## orthorhombic lanthanum lutetium oxide
DD-r2SCANH with spin-orbit coupling results
computed band gap: 7.23 eV
experimental value: optical gap 5.6 eV (perovskite)

## Sn17In2Sr17O36 (Pm, monoclinic)
HSE06+D3 results
computed band gap: 0.56 eV

## VCuTl2Se4 (P2/c, monoclinic)
DD-r2SCANH with spin-orbit coupling results
computed band gap: 1.28 eV

## MgTlLiGeSe4 (I-4, tetragonal)
HSE results
computed band gap: 2.25 eV

## Si2As2H7 (P21/c, monoclinic)
DD-RSH-CAM with spin-orbit coupling results
computed band gap: 5.11 eV

## Ni16CuGa15 (Fm-3m)
r²SCAN results
computed band gap: 0.00 eV

## Al5Sb3Te3 (I212121, orthorhombic)
HSE results
computed band gap: 1.81 eV

## HfIn2MgSe4 (P2/m, monoclinic)
HSE results
computed band gap: 0.23 eV